Computed values

formula, system, method, remark, result
gaseous ReO2Br, name: bromodioxorhenium, ωB97X-D3(BJ), -, zero-point energy 0.189 eV
gaseous Sb(OH)2⁺, "singlet, cation of: dihydroxoantimony", ωB97X-D3(BJ), -, zero-point energy 0.737 eV; lowest harmonic wavenumber 239 cm-1; highest harmonic wavenumber 3820 cm-1
gaseous SeCl(OiPr)⁺, "doublet, cation of: chloro(isopropoxo)selenium", ωB97X-D3(BJ), the ion is at best metastable, zero-point energy 2.726 eV
gaseous SnH2(vinyl)⁺, "singlet, cation of: dihydrido(vinyl)tin", ωB97X-D3(BJ), -, zero-point energy 1.516 eV; lowest harmonic wavenumber 191 cm-1; highest harmonic wavenumber 3243 cm-1
gaseous AcOtBu⁻, "doublet, in loosely held pieces, anion of: tert-butyl acetate", ωB97X-D3(BJ), the ion is at best metastable, zero-point energy 4.546 eV
gaseous SiBr(OMe)3⁺, "doublet, cation of: bromotrimethoxysilane", ωB97X-D3(BJ), -, zero-point energy 3.541 eV
gaseous IrCl, name: iridium monochloride, ωB97X-D3(BJ), -, zero-point energy 0.025 eV; harmonic wavenumber 398 cm-1
gaseous RhF3⁻, "doublet, anion of: rhodium trifluoride", ωB97X-D3(BJ), a ground state's spin is unsure, zero-point energy 0.129 eV